DFT results

HSE run on chalcopyrite copper indium disulfide (I-42d) finished: computed bandgap energy = 1.24 eV [experiment: band gap = 1.5 eV (tetragonal, direct)]
r²SCAN run on Ag3ScLa2 (P4/mmm) finished: ρ_0 × λ (∥ c) = 16.66 10⁻¹⁶ Ω m²
r2SCAN+rVV10 run on InAgZr2 (P4/mmm) finished: formation energy from the elements = -0.24 eV atom⁻¹
HSE run on Ba2SrAs2 (P-3m1), -0.75% biaxial strain in the (0001) plane (remark: without LO-TO splitting) finished: highest phonon wavenumber at q = 0 (without LO–TO splitting) = 146 cm^-1
HSE run on Ag4Zn (Immm) finished: computed bandgap energy = 0.00 eV
r²SCAN run on BiLi2Rb4Sb (Amm2) (remark: doubtful) finished: hole eff. mass (directional harmonic avg.) = 2.651 mₑ
HSE run on MoHf3Si2 (Cmmm) finished: computed bandgap energy = 0.00 eV
HSEsol run on TiRh7 (Fm-3m) finished: V/N = 13.3 Å³/atom